We ran GGA-PBEsol on CsRbCd2P2 [P4mm] (remark: doubtful) and found that its relative permittivity εr (electronic contribution, averaged over directions) is 8.970 and its mean long-wavelength refractive index is 2.995.

When K2Sn2Se5S [P1] is calculated with r²SCAN, the lowest ω_opt(Γ) (< 0 if imaginary) is 46.33 cm^-1, the relative permittivity εr (electronic contribution, averaged over directions) is 5.618 and the mean long-wavelength refractive index is 2.370.

When K2MgZnAu2Se4 [C222] is calculated with GGA-PBEsol, the mean atomic volume is 26 Å3/atom.

We ran r²SCAN on CrFeCoSi [F-43m] (remark: doubtful) and found that its mean atomic volume is 11 Å3/atom.

We ran M05-2X on Na3SbS4 [I-43m] and found that its computed direct band gap is 5.927 eV.

When CaYSe2 [P4/mmm] is calculated with PET-OMAD-S (machine-learned potential), the shear modulus (VRH average) is 35.32 GPa, the E_VRH is 90.84 GPa, the elastic stiffness c11 is 111.1 GPa, the elastic stiffness c12 is 77.89 GPa, the elastic stiffness c13 is 21.95 GPa and the elastic stiffness c33 is 170.4 GPa.

We ran HSE on BaW2Se6 [C2/m] and found that its computed bandgap is 1.0 eV.

When La3N2S [C2/m] is calculated with HSE, the computed bandgap is 0.0 eV.

When Zn2Hg4Se5Te [P3m1] (+3% biaxial strain in the (10-10) plane) is calculated with r²SCAN (remark: without LO-TO splitting), the highest-frequency Γ mode without LO–TO splitting is 206 cm^-1.

We ran r²SCAN on PdPtGe2S4Se2 [Cm] (remark: doubtful: it includes the strain energy of another functional's geometry) and found that its E_f is -0.4 eV atom⁻¹.

When CdPbTeO6 [P312] is calculated with GGA-PBEsol (remark: doubtful), the static εr is 14.

We ran r2SCAN+rVV10 on ZrNb2Te6 [P-31m] and found that its lowest ω_opt(Γ) (< 0 if imaginary) is 80.42 cm^-1.

We ran HSE on SnSeTe [C2/m] and found that its computed bandgap is 0.0 eV.

When Hf2GaC [P63/mmc] is calculated with optB88-vdW, the mean atomic volume is 16 Å3/atom.

We ran EV93 on CsAlSe2 [Ama2] (on the lattice of CsAlTe2) and found that its relative permittivity εr (electronic contribution, averaged over directions) is 3.058 and its mean long-wavelength refractive index is 1.749.

We ran GGA-PBEsol on ordered Sr0.5Ca0.5Sb2 [P-1] (+1% biaxial strain in the (001) plane, other dimensions held) and found that its lowest ω_opt(Γ) (< 0 if imaginary) is 36.79 cm^-1.

We ran rev-vdW-DF2 on Nb2AlC [R3m] and found that its average DOS within approximately ±0.2 eV of the Fermi level is 0.390 states/eV per atom and its average Fermi velocity is 4.870 10⁵ m/s.

We ran rigid-ion Morse (force field) on ZrGeO4 [C2221] and found that its shear modulus (VRH average) is 16.27 GPa, its E_VRH is 46.32 GPa, its Poisson's ratio (Voigt–Reuss–Hill average) is 0.424, its speed of sound (longitudinal, polycrystalline) is 7.201 km s⁻¹, its polycrystalline shear wave velocity is 2.620 km s⁻¹ and its Debye temperature from elastic constants is 296.7 K.

When Ba2SrCaCu [P4/mmm] is calculated with r²SCAN, the ρ is 3.201 g cm⁻³, the mean nearest-neighbor separation is 3.338 angstrom, the unit-cell edge length a is 6.365 angstrom, the lattice constant c is 5.965 angstrom and the ⟨dNN⟩ (Cu site, 6-fold coordination) is 3.116 angstrom.

When GePb5C2 [Pmm2] is calculated with SCAN+rVV10, the E_f is 0.9 eV atom⁻¹.

We ran TM on Ca4Mg [I4/m] and found that its average DOS within approximately ±0.2 eV of the Fermi level is 1.160 states/eV per atom.

We ran MACE-MPA-0 (machine-learned potential) on HgZn4Te5 [R3m] (+1.5% uniaxial strain along [1-100]) (remark: without LO-TO splitting) and found that its highest-frequency Γ mode without LO–TO splitting is 177 cm^-1.

When Mo6AlGe [Pm-3] is calculated with MS1, the average DOS within approximately ±0.4 eV of the Fermi level is 0.454 states/eV per atom and the energy of mixing ΔE_mix (reference states: Mo3Ge and Mo3Al, both in space group Pm-3n) is -13.22 meV per atom.

When CaZnSi [C2/m] (on the lattice of CaZnAl) is calculated with N12, the average DOS within approximately ±0.2 eV of the Fermi level is 0.322 states/eV per atom.